Computed values

DFT-PBE run on Sr2AlSbO6 (Fm-3m), at 10 GPa finished: a-axis lattice constant = 7.720 Å, ρ_calc = 6.064 g/cm³, mean NN distance = 2.067 Å, shortest bond length from Sb to its first coordination sphere = 1.969 Å, largest Sb–ligand distance in the first coordination shell = 1.969 Å, ΔV/V0 = -5.551 %
PW91 run on monoclinic Ge₃SiO₈ (P2/m, No. 10) finished: electron band mass = 0.26 m_0
DFT-PBEsol run on cubic CaBa (Pm3̄m, No. 221) finished: ρ_calc = 2.976 g/cm³, mean NN distance = 4.006 Å, a-axis lattice constant = 4.626 Å, average distance from the Ba site to its 12 nearest neighbors = 4.213 Å
DFT-PBE run on monoclinic AlInSc₂N₄ (P2/m, No. 10), +0.75% axial strain in the [001] direction finished: electron band mass = 0.53 m_0